DFT results

LiCsH₂ (R3m) by mBEEF => cell volume per atom 20 A^3/atom
SiGeO₄ (Cc) by PET-OMat-S (machine-learned potential) => cell volume per atom 16 A^3/atom
CoCa₃C₄ (C2/m), under biaxial strain of +1% in the (100) plane by LDA => cell volume per atom 15 A^3/atom
Sn₂Mg (R-3m) by r²SCAN => cell volume per atom 28 A^3/atom